With DFT (r2SCAN), we obtain for an unsupported (111) film with a thickness of 1.08 nm, made of rhodium monosilicide (space group P2_13, #198) (16 atomic layers, unlike faces with the top one Rh-terminated and cut 0.81 Å above the next Si layer) (remark: not checked against measurements) an excess energy over the bulk crystal (0 K) of 0.297 eV/atom and an excess energy per nominal surface area (0 K) of 2.01 J/m².
Calculations on a free-standing 1.13 nm thick (11-20) film of MoP (space group P-6m2) (7 atomic layers) with PBEsol on rescaled r2SCAN geometries (remark: not checked against measurements) yield an excess energy over the bulk crystal (0 K) of 0.431 eV/atom and an excess energy per nominal surface area (0 K) of 2.75 J/m².
Calculations on an unsupported (100) film with a thickness of 0.71 nm, made of cobalt disilicide (space group Fm-3m, #225) (5 atomic layers, both faces Si-terminated) with DFT (r2SCAN) (remark: not checked against measurements) yield an excess energy over the bulk crystal (0 K, surplus atoms referred to diamond Si) of 0.436 eV/atom and an excess energy per nominal surface area (0 K, surplus atoms referred to diamond Si) of 1.98 J/m².
Calculations on a freestanding [100]-oriented nanowire, 1.3 nm in diameter, of scandium trialuminide (space group Pm-3m, #221) (32 atoms per repeat, as Al24Sc8) with DFT (r2SCAN) (remark: not checked against measurements) yield an excess energy over the bulk crystal (0 K) of 0.546 eV/atom and an excess energy per nominal surface area (0 K) of 1.67 J/m².
With RPBE on rescaled r2SCAN geometries, we obtain for an unsupported (0001) film with a thickness of 1.3 nm, made of tantalum(III) nitride (space group P-6m2, #187) (9 atomic layers, both faces Ta-terminated) (remark: not checked against measurements) an excess energy over the bulk crystal (0 K, surplus atoms referred to Ta metal) of 0.312 eV/atom and an excess energy per nominal surface area (0 K, surplus atoms referred to Ta metal) of 2.96 J/m².
With PBEsol on rescaled r2SCAN geometries, we obtain for an unsupported (111) film with a thickness of 1.8 nm, made of rhodium aluminide (space group Pm-3m, #221) (21 atomic layers, both faces Al-terminated) (remark: not checked against measurements) an excess energy over the bulk crystal (0 K, surplus atoms referred to Al metal) of 0.151 eV/atom and an excess energy per nominal surface area (0 K, surplus atoms referred to Al metal) of 1.66 J/m².
With DFT (r2SCAN), we obtain for a freestanding [111]-oriented nanowire, 1.24 nm in diameter, of elemental tantalum (space group Im-3m, #229) (19 atoms per repeat) (remark: not checked against measurements; magnetic here, unlike the bulk, perhaps spuriously) an excess energy over the bulk crystal (0 K) of 0.983 eV/atom and an excess energy per nominal surface area (0 K) of 2.69 J/m².
With RPBE on rescaled r2SCAN geometries, we obtain for a freestanding [110]-oriented nanowire, 0.49 nm in diameter, of copper dialuminide (space group I4/mcm, #140) (11 atoms per repeat, as Al7Cu4) (remark: not checked against measurements; partly reconstructed from the ideal cut) an excess energy over the bulk crystal (0 K, surplus atoms referred to Cu metal) of 0.962 eV/atom and an excess energy per nominal surface area (0 K, surplus atoms referred to Cu metal) of 1.26 J/m².
With DFT (r2SCAN), we obtain for an unsupported (100) film with a thickness of 0.43 nm, made of trimolybdenum silicide (space group Pm-3n, #223) (3 atomic layers, both faces Mo/Si-terminated) (remark: not checked against measurements; magnetic here, unlike the bulk, perhaps spuriously) an excess energy over the bulk crystal (0 K, surplus atoms referred to diamond Si) of 1.131 eV/atom and an excess energy per nominal surface area (0 K, surplus atoms referred to diamond Si) of 2.65 J/m².
With r2SCAN on rescaled PBEsol geometries, we obtain for an unsupported (111) film with a thickness of 1 nm, made of cobalt metal (space group Fm-3m, #225) (5 atomic layers) (remark: not checked against measurements) an excess energy over the bulk crystal (0 K) of 0.317 eV/atom and an excess energy per nominal surface area (0 K) of 2.38 J/m².
Calculations on an unsupported (10-10) film with a thickness of 1.77 nm, made of tungsten monocarbide (space group P-6m2, #187) (14 atomic layers, unlike faces with the top one C-terminated) with RPBE on rescaled r2SCAN geometries (remark: not checked against measurements) yield an excess energy over the bulk crystal (0 K) of 0.256 eV/atom and an excess energy per nominal surface area (0 K) of 3.42 J/m².
With PBEsol on rescaled r2SCAN geometries, we obtain for a freestanding [010]-oriented nanowire, 1 nm in diameter, of nickel monosilicide (space group Pnma, #62) (22 atoms per repeat, as Ni11Si11) (remark: not checked against measurements) an excess energy over the bulk crystal (0 K) of 0.683 eV/atom and an excess energy per nominal surface area (0 K) of 2.31 J/m².
Calculations on a freestanding [111]-oriented nanowire, 0.99 nm in diameter, of gold (space group Fm-3m, #225) (31 atoms per repeat) with DFT (r2SCAN) (remark: not checked against measurements) yield an excess energy over the bulk crystal (0 K) of 0.508 eV/atom and an excess energy per nominal surface area (0 K) of 1.14 J/m².
Calculations on a freestanding [100]-oriented nanowire, 0.58 nm in diameter, of titanium disilicide (space group Fddd, #70) (with a the shortest axis and c the longest, 9 atoms per repeat, as Ti3Si6) with PBEsol on rescaled r2SCAN geometries (remark: not checked against measurements; partly reconstructed from the ideal cut) yield an excess energy over the bulk crystal (0 K) of 1.276 eV/atom and an excess energy per nominal surface area (0 K) of 2.13 J/m².
Calculations on a free-standing 1.8 nm thick (110) film of Pt (space group Fm-3m) (13 atomic layers) with r2SCAN on rescaled PBEsol geometries (remark: not checked against measurements) yield an excess energy over the bulk crystal (0 K) of 0.219 eV/atom and an excess energy per nominal surface area (0 K) of 2.07 J/m².
Calculations on a freestanding [110]-oriented nanowire, 0.94 nm in diameter, of nickel monoaluminide (space group Pm-3m, #221) (24 atoms per repeat, as Al12Ni12) with PBEsol on rescaled r2SCAN geometries (remark: not checked against measurements) yield an excess energy over the bulk crystal (0 K) of 0.713 eV/atom and an excess energy per nominal surface area (0 K) of 2.29 J/m².